{"formula": "rhombohedral Mg2AsI", "sg": "#166", "xc": "r²SCAN+rVV10", "average volume per atom [Å3/atom]": 24.7}